We ran r²SCAN with spin–orbit coupling on Li2Ba2CeS5 (space group C2/m) and found that its spin-orbit-induced spin splitting in the valence band is 0.00 meV, its VB spin-splitting coefficient α is 0.00 eV Å, its CB spin splitting is 0.00 meV and its coefficient α of the linear-in-k spin splitting in the conduction band is 0.00 eV Å.